Calculated properties

| compound | symmetry | case | functional | electron affinity [eV] | experimental value |
|---|---|---|---|---|---|
| tetragonal silver thiogallate | - | (110) slab, slab thickness = 6.1 Å | HSE06@PBE | 3.72 | - |
| wurtzite magnesium telluride | - | (10-10) slab, slab thickness = 16.0 Å | HSE06@PBE | 3.15 | - |
| aluminium oxychloride | Pmmn | ultrathin sheet, 2-layer | DFT (r2SCAN) | 1.34 | - |
| cubic potassium hexabromoplatinate | - | (111) slab, slab thickness = 17.3 Å | DFT-PBE | 4.97 | - |
| Al2CTe | R3m | (11-20) surface, 12.7 Å film | PBE+D3(BJ) | 4.02 | - |
| ordered In₀.₅Ga₀.₅Sb | P3m1 | (11-20) slab, slab thickness = 6.8 Å | DFT-PBEsol | 4.25 | - |
| SnCSi₆ | R3m | (11-20) slab, slab thickness = 3.7 Å | PBEsol+SOC | 4.55 | - |
| rock-salt NaCl | Fm-3m | (110) surface, 11.9 Å film | WC | 1.91 | NaCl (Fm-3m): electron affinity = 0.5 eV |